Co6 Ru1 (C2/m), Al atom occupying a Co lattice site (next to 10 Co and 2 Ru), 16.7% Al doping; GGA-PBEsol; density of states N(E) averaged over approximately E_F ± 0.4 eV: 1.317 states/eV per atom; spin polarisation near the Fermi level: -19.39 %; maximum local spin moment: 1.401 μ_B
B6 Y1 (Pm-3m), Zr atom occupying an Y lattice site, 1 of 4 replaced; GGA-PBEsol; density of states N(E) averaged over approximately E_F ± 0.4 eV: 0.130 states/eV per atom
Pd1 Se2 (Pa-3), S atom occupying a Se lattice site, 1 of 16 replaced; LDA; density of states N(E) averaged over approximately E_F ± 0.4 eV: 0.566 states/eV per atom
Cd1 Li2 Pb1 (Fm-3m), Mg atom occupying a Cd lattice site, 1 of 8 replaced; GGA-PBEsol (remark: doubtful); density of states N(E) averaged over approximately E_F ± 0.4 eV: 0.275 states/eV per atom
La5 Sb3 (P6_3/mcm), Zr atom occupying a La lattice site (8-fold site), 1 of 20 replaced; r²SCAN; density of states N(E) averaged over approximately E_F ± 0.4 eV: 0.906 states/eV per atom
Au1 Ga1 Li1 (F-43m), Cu atom occupying a Li lattice site, 25% Cu doping; MS2; density of states N(E) averaged over approximately E_F ± 0.4 eV: 0.402 states/eV per atom
Ge1 Pd1 Pt1 Si1 (P2_1/m); r2SCAN+D3(BJ)-ATM; density of states N(E) averaged over approximately E_F ± 0.4 eV: 0.262 states/eV per atom
α-Fe, Mn on a lattice site, 1 of 32 replaced; GGA-PBEsol; density of states N(E) averaged over approximately E_F ± 0.4 eV: 0.953 states/eV per atom; spin polarisation near the Fermi level: 35.35 %; net μ_spin per cell: 66.28 μ_B; maximum local spin moment: 2.252 μ_B